At the LAK on r²SCAN geometries level, an O atom (bonded to 1 In and 2 Ga; 3.79 Å from the defect) at an O vacancy holding two H (charge +2; as one H on metal and a hydroxyl; the missing O was bonded to 1 Ga and 2 Zn; nearest metals Ga at 2.1 Å, Zn at 2.2 Å, Zn at 2.5 Å, Zn at 3.3 Å and Ga at 3.9 Å) in reduced-density amorphous InGaZnO4 (ρ = 5.53 g cm⁻³) (remark: such values missed their lab check; a learned potential made the glass) shows a ¹⁷O quadrupolar coupling constant C_Q of 5.87 MHz.